First-principles data

[GW (G₀W₀@PBE)] hexagonal ZnS, +1.6% isotropic strain within the (0001) plane: calculated smallest direct gap = 3.386 eV [experiment: unstrained ZnS (2H, P63mc): band gap = 3.91 eV (2 K, gap at Gamma)]
[PBEsol+D3] hexagonal InGaO3: calculated smallest direct gap = 1.674 eV [experiment: InGaO3 (β-Ga2O3 type, C2/m): band gap = 3.3 eV (approximate)]